DFT results

| compound | symmetry | theory | computed energy band gap [eV] |
|---|---|---|---|
| trigonal CdHgSe2 | P3m1 | HSE06 | 0.62 |